Calculated properties

| Compound | Space group | Functional | Result |
|---|---|---|---|
| Li₂MnN₂ | P3̄m1, No. 164 | r²SCAN | E_form -0.64 eV atom⁻¹ |
| B₄Mo₃O₁₂Pm | R32, No. 155 | r²SCAN+U | spacing between the uppermost valence band and the next one of like spin 0.00 eV |
| S₂Se₃Y₄ | C2/m, No. 12 | r²SCAN+rVV10 | CIELAB lightness L* 32; a* 7; CIELAB b* -19; CIELAB chroma C* 20 |
| IrPt₆Zn | C2/m, No. 12 | r²SCAN | logarithmic volume derivative of the magnetic moment 6.63; bulk modulus (K) 260 GPa |